Computed values

2H-tantalum(IV) selenide (#194), Zr on the Ta site, 1 in 8; HSE06; density of states N(E) averaged over approximately EF ± 0.4 eV: 0.457 states/eV per atom
HfTe3 (hafnium tritelluride) (#11), Na on the Hf site, 1 in 8; rVV10; density of states N(E) averaged over approximately EF ± 0.4 eV: 0.423 states/eV per atom
Hf-Ir-In compound HfIrIn (#189), neutral antisite Ir on the In sublattice, 27-atom cell; r²SCAN; density of states N(E) averaged over approximately EF ± 0.4 eV: 0.513 states/eV per atom
Ba2AgZn4Al3 (P-4m2), Li substituting for Ag, 1 in 4; HSE06; density of states N(E) averaged over approximately EF ± 0.4 eV: 0.422 states/eV per atom
Pd-Au-In compound Pd3Au2In2 (#166), neutral Pd vacancy (14-fold site), 28-atom cell; r2SCAN+SOC; density of states N(E) averaged over approximately EF ± 0.4 eV: 0.339 states/eV per atom
L12 TiPd3 (#221), Zn on the Pd site, 1 in 24; r2SCAN+SOC; density of states N(E) averaged over approximately EF ± 0.4 eV: 1.063 states/eV per atom
V-Mo-Pd compound V3Mo2Pd (#123), Ti on the vanadium site (next to 4 Mo, 4 Pd and 6 V), 1 in 12; HSE06; density of states N(E) averaged over approximately EF ± 0.4 eV: 0.646 states/eV per atom
titanium molybdenum ruthenium nitride (Ti3Mo4RuN8) (#8), neutral Mo vacancy (site 2 of 4), 32-atom cell; r²SCAN; density of states N(E) averaged over approximately EF ± 0.4 eV: 0.402 states/eV per atom
A15 Ti3Ir (#223); r2SCAN-L; density of states N(E) averaged over approximately EF ± 0.4 eV: 1.340 states/eV per atom
Ta-V-Rh compound Ta2V3Rh (#194); r²SCAN; density of states N(E) averaged over approximately EF ± 0.4 eV: 0.895 states/eV per atom
Ta-Ti-Mo-Al compound TaTiMo2Al12 (#139), neutral antisite Ta on the Mo sublattice, 32-atom cell; GGA-PBEsol; density of states N(E) averaged over approximately EF ± 0.4 eV: 0.311 states/eV per atom
calcium copper oxide (CaCuO2) (#123), Zn on the Cu site, 1 in 8; GGA-PBEsol; density of states N(E) averaged over approximately EF ± 0.4 eV: 0.162 states/eV per atom
ZrTiFe2 (P4/mmm), neutral Ti vacancy, 32-atom cell; HISS (remark: doubtful: the average over energy may be far from the value at the Fermi level itself, and can even change the other way); density of states N(E) averaged over approximately EF ± 0.4 eV: 0.265 states/eV per atom
CoAsS (cobalt arsenide sulfide) (#31), Cl on the S site, 1 in 8; r2SCAN+rVV10; density of states N(E) averaged over approximately EF ± 0.4 eV: 0.346 states/eV per atom
NiTl2PbO6 (C2), neutral Tl vacancy, 30-atom cell; SOGGA11; density of states N(E) averaged over approximately EF ± 0.4 eV: 0.443 states/eV per atom; spin polarisation near the Fermi level: -64.99 %; total spin moment per cell: 3 μ_B; maximum spin magnetic moment on a single atom: 0.684 μ_B
Mg-Ag-In compound Mg3AgIn12 (#123); GGA-PBEsol; density of states N(E) averaged over approximately EF ± 0.4 eV: 0.389 states/eV per atom